DFT results

polar orthorhombic HfO2 (space group Pca2_1) with 6.25% of the cations replaced by Y and 6.25% by Ta, (001) film at +2% biaxial strain, one quasi-random Hf28Y2Ta2O64 cell, lowest unconstrained path found for polarization reversal in 32 formula units
functional: DFT-LDA
remark: not checked against measurements; the path passes a structure below both polar states; its saddle is one of uniform reversal
switching barrier: 21.4 meV per formula unit

polar orthorhombic (Pca21) Hf0.5Zr0.5O2 with Sr on 6.25% of the cation sites and compensating vacancies on 3.12% of the O sites, (001) film at -2% biaxial strain, one quasi-random Hf15Zr15Sr2O62 cell, uniform polarization reversal with the polar and spacer layers swapping roles
functional: DFT (PBEsol)
remark: not checked against measurements
switching barrier: 67.1 meV per formula unit
energy of the reversed state relative to the start, with the dopants left in place: 65.1 meV per formula unit
spontaneous polarization (half the charge switched along c): 51.8 μC/cm²

wurtzite AlN with 25% Y on the cation sublattice, the Y atoms occupying only every other basal plane, stress-free, Al36Y12N48 cell, uniform polarization reversal through the layered hexagonal structure
functional: r2SCAN+rVV10
remark: not checked against measurements
switching barrier: 202.2 meV per formula unit
energy of the reversed state relative to the start, with the dopants left in place: -0.1 meV per formula unit

polar orthorhombic (Pca21) HfO2 with uncompensated vacancies on 3.12% of the O sites, (111) film at 0% biaxial strain, Hf32O62 cell, uniform polarization reversal through the tetragonal structure
functional: r2SCAN+rVV10
remark: not checked against measurements
switching barrier: 82.2 meV per formula unit
energy of the reversed state relative to the start, with the dopants left in place: 0.0 meV per formula unit
spontaneous polarization (half the charge switched along c): 55.3 μC/cm²
spontaneous polarization (normal to the film): 32.3 μC/cm²

wurtzite ZnO with 8.33% Be on the cation sublattice, (0001) film at +2% biaxial strain, one quasi-random Zn44Be4O48 cell, uniform polarization reversal through the layered hexagonal structure
functional: DFT (PBEsol)
remark: not checked against measurements
switching barrier: 165.8 meV per formula unit
energy of the reversed state relative to the start, with the dopants left in place: 0.0 meV per formula unit
spontaneous polarization (half the charge switched along c): 80.0 μC/cm²

C/O co-substituted wurtzite-type Al0.67Sc0.33N with anion fractions x_C = 2.08% and x_O = 2.08%, stress-free, one quasi-random Al32Sc16CN46O cell, uniform polarization reversal through the layered hexagonal structure
functional: HSE06 on r2SCAN+rVV10 geometries
remark: not checked against measurements
switching barrier: 81.5 meV per formula unit

wurtzite-structure AlN containing 4.17 at.% indium and 4.17 at.% lutetium relative to total cations, stress-free, one quasi-random Al44In2Lu2N48 cell, lowest unconstrained path found for polarization reversal in 48 formula units
functional: HSE06 on r2SCAN+rVV10 geometries
remark: not checked against measurements
switching barrier: 81.1 meV per formula unit

wurtzite-structure AlN containing 8.33 at.% zinc and 8.33 at.% tin relative to total cations, stress-free, one quasi-random Al40Zn4Sn4N48 cell, uniform polarization reversal through the layered hexagonal structure
functional: DFT-LDA
remark: not checked against measurements
switching barrier: 232.0 meV per formula unit
energy of the reversed state relative to the start, with the dopants left in place: 2.9 meV per formula unit
spontaneous polarization (half the charge switched along c): 132.9 μC/cm²